Formula, Space group, System, Theory, Result
CuAu-type MgIn, -, -, PW91, calculated band gap 0.0 eV
NiAg2Al3, "P4/mmm, no. 123", "Ag_Ni×, 24-atom supercell, elemental reference states", DFT-PBE, defect formation energy 2.0 eV
FeCoSi4, "R-3m, no. 166", "Zn_Fe, 1 out of 4", DFT (LDA), density of states within about 0.4 eV of the Fermi level 0.452 states/eV per atom
Sc4InN5, I4/mmm, -, DFT (r2SCAN), hole mass (harmonic mean over directions) 0.386 m_e